Simulation summary

Calculations on the (100) monoclinic CoAuCu<sub>4</sub>Sn<sub>6</sub> surface (C2/m, monoclinic) (film thickness 18.7 Å) with HSE12 yield a DOS within ~0.2 eV of E<sub>F</sub> of 0.333 states/eV per atom.

Calculations on the Zn<sub>Al</sub> defect (site 2 of 2) in monoclinic KAlS<sub>2</sub> (C2, monoclinic) (1 in every 8 substituted) with DFT (PBEsol) yield a total magnetization of the cell of 0.983 μ_B and a max. atomic spin moment m<sub>s</sub> of 0.187 μ_B.

With DFT-LDA, we obtain for cubic PdAl<sub>2</sub> (Fm-3m, cubic) a DOS within ~0.4 eV of E<sub>F</sub> of 0.386 states/eV per atom.

With DFT (PBEsol), we obtain for orthorhombic Fr<sub>2</sub>Ni<sub>3</sub>Te<sub>4</sub> (Fmmm, orthorhombic) a bulk modulus B of 19 GPa.

Calculations on the (110) tetragonal Mo<sub>2</sub>IrCo surface (P4/mmm, tetragonal) (film thickness 3.8 Å) with HISS (remark: doubtful) yield a DOS within ~0.2 eV of E<sub>F</sub> of 0.822 states/eV per atom.

Calculations on the neutral V<sub>Y</sub> defect (site 2 of 2) in monoclinic Y<sub>3</sub>RhPd<sub>2</sub>In<sub>2</sub>Sn (Cm, monoclinic) (27-atom supercell) with DFT (PBEsol) yield a DOS within ~0.4 eV of E<sub>F</sub> of 0.659 states/eV per atom.

With r2SCAN meta-GGA, we obtain for the (100) orthorhombic Cs<sub>2</sub>HgClBr<sub>3</sub> surface (Immm, orthorhombic) (film thickness 13.6 Å) an ionization energy of 5.58 eV.

With rev-vdW-DF2, we obtain for a two-dimensional (2D) nanosheet of monoclinic Pt<sub>2</sub>SSe<sub>2</sub>Te (P2<sub>1</sub>, monoclinic) (3L) (remark: doubtful) an ionization energy of 5.69 eV.

With rev-vdW-DF2, we obtain for the Zr<sub>Ta</sub> defect in orthorhombic TaTi<sub>3</sub>Si<sub>2</sub>Ge<sub>2</sub> (Pmm2, orthorhombic) (1 in every 4 substituted) (remark: doubtful: it includes the strain energy of another functional's geometry) an energy of substitution of -0.81 eV.

Calculations on AgAlSe2 (P-4m2) with HSE06 hybrid DFT yield a C<sub>44</sub> of 23.44 GPa, a Poisson's ratio (Hill) of 0.347, an aggregate compressional wave velocity V<sub>P</sub> of 4.114 km/s, a v<sub>t</sub> (polycrystal) of 1.990 km/s and a θ<sub>D</sub> from the mean sound velocity of 228.6 K.

Calculations on the As<sub>Se</sub> defect (site 2 of 3) in tetragonal Cd<sub>7</sub>Se<sub>6</sub>Te (I-4m2, tetragonal) (1 in every 12 substituted) with HSE06 hybrid DFT (remark: doubtful: a missing or small moment may come from starting with too little spin, or none) yield a total magnetization of the cell of 0.000 μ_B and a max. atomic spin moment m<sub>s</sub> of 0.000 μ_B.

With DFT (PBEsol), we obtain for ScIn2AlN4 (I-4) a volume per atom of 13.7 Å^3/atom.

With DFT (PBEsol), we obtain for the Ru<sub>Fe</sub> defect in D019 Fe<sub>3</sub>Ga (1 in every 18 substituted) an a-axis lattice constant of 5.110 Å, a unit-cell edge length c of 4.129 Å, an average of the 12 shortest interatomic distances from the doping site of 2.569 Å and a volumetric strain based on volume per atom of 1.319 %.

With PBEsol+D3, we obtain for the neutral Cu<sub>i</sub> defect in monoclinic Si<sub>4</sub>CGe<sub>3</sub> (C2, monoclinic) (64-atom simulation cell, with respect to the elemental phases) (remark: doubtful: it includes the strain energy of another functional's geometry) a formation enthalpy of 1.26 eV.

With r2SCAN meta-GGA, we obtain for the (11-20) rhombohedral ZnIn<sub>4</sub>P<sub>4</sub>S surface (R3m, rhombohedral) (film thickness 4.1 Å) a surface energy of 0.54 J m⁻².

With r2SCAN meta-GGA, we obtain for orthorhombic CrPd<sub>3</sub> (Fmmm, orthorhombic) a DOS within ~0.4 eV of E<sub>F</sub> of 1.096 states/eV per atom and a max. atomic spin moment m<sub>s</sub> of 3.509 μ_B.